Computed values

Calculations on the gas-phase ligand exchange Mo(CH2CHCH2)Cp(CO)2 + AlH3 → MoH(CH2CHCH2)(CO)2 + AlH2Cp with ωB97X-D3(BJ) yield an interatomic distance R(Mo-H) of the newly created bond in the first product of 1.75 angstrom, a Mayer bond order (MBO) of the newly formed Mo–H bond in the first product of 0.87, a Hirshfeld charge q(Mo) in the first product of 0.45 e, an interatomic distance R(Al-C) of the newly created bond in the second product of 2.23 angstrom, a Mayer's bond order for the new aluminum-carbon bond in the second-listed product of 1.88 and a Hirshfeld charge of the aluminum atom in the second product of 0.40 e.

Calculations on gaseous MoHF3 with PBE0-D3(BJ) yield a Mo-L bond length (L bound through H) of 1.654 angstrom, a Mo-L bond length (L bound through F) of 1.842 angstrom, an intrinsic atomic orbital (IAO) charge of the central Mo atom of 1.56 e and a QTAIM charge on the central Mo of 2.15 e.

With ωB97X-D3(BJ), we obtain for gaseous MoH2F4⁻ (doublet, anion of: tetrafluorodihydridomolybdenum) a Mo–H distance (center to ligand) of 1.651 angstrom, a shortest center-to-ligand Mo-F distance of 1.917 angstrom, a longest Mo(center)–F(ligand) distance of 1.932 angstrom, a narrowest F–Mo–F angle of 89 deg, a maximum bond angle θ(F-Mo-F) of 173 deg and a smallest fluorine–molybdenum–hydrogen angle of 79 deg.

Calculations on the reactant complex of the gas-phase abstraction MoH2Cp2 + NH2 → MoHCp2 + NH3 (doublet state) with ωB97X-D3(BJ) yield a r(Mo–H) of the scissile bond of 1.68 angstrom, a Mayer bond index of the Mo-H bond that the reaction cleaves of 0.84, a nitrogen–hydrogen distance for the bond that the reaction forms of 3.09 angstrom and a N-H Mayer bond order (bond formed by the reaction) of 0.00.

With ωB97X-D3(BJ), we obtain for the gas-phase abstraction MoH2Cp2 + OH → MoHCp2 + H2O a reacting Mo-H bond length in reactant 1 of 1.67 angstrom, a Mayer bond order in reactant 1 of the Mo–H bond involved in the reaction of 0.84 and an atomic charge of Mo in the first reactant from Hirshfeld population analysis of 0.35 e.

Calculations on the gas-phase ligand exchange MoF5 + Si2H6 → MoHF4 + SiH3SiH2F with ωB97X-D3(BJ) yield an interatomic distance R(Mo-H) of the newly created bond in the first product of 1.65 angstrom, a Mayer bond order (MBO) of the newly formed Mo–H bond in the first product of 0.97, a Hirshfeld charge q(Mo) in the first product of 0.96 e, an interatomic distance R(Si-F) of the newly created bond in the second product of 1.61 angstrom, a Mayer's bond order for the new silicon-fluorine bond in the second-listed product of 1.06 and a Hirshfeld (stockholder) charge on the reaction-centre Si of the second product of 0.33 e.

With ωB97X-D3(BJ), we obtain for the gas-phase abstraction MoHCp(CO)3 + OH → MoCp(CO)3 + H2O a reacting Mo-H bond length in reactant 1 of 1.70 angstrom, a Mayer bond order in reactant 1 of the Mo–H bond involved in the reaction of 0.72 and an atomic charge of Mo in the first reactant from Hirshfeld population analysis of 0.30 e.

Calculations on the gas-phase abstraction MoH2Cp2 + Cl → MoHCp2 + HCl with ωB97X-D3(BJ) yield a reacting Mo-H bond length in reactant 1 of 1.67 angstrom, a Mayer bond order in reactant 1 of the Mo–H bond involved in the reaction of 0.84 and an atomic charge of Mo in the first reactant from Hirshfeld population analysis of 0.35 e.

With ωB97X-D3(BJ), we obtain for the transition state of the gas-phase protolysis MoH2Cp2 + CH3OH → MoH(CH3O)Cp2 + H2 (on the singlet surface) a bond-breaking Mo···H distance of 2.43 angstrom, a MBO(Mo–H) for the breaking bond of 0.39, a bond-breaking H···O distance of 1.21 angstrom, a MBO(H–O) for the breaking bond of 0.38, a r(Mo–O) for the bond being formed of 2.60 angstrom and a Mayer bond order between the bond-forming Mo and O atoms of 0.32.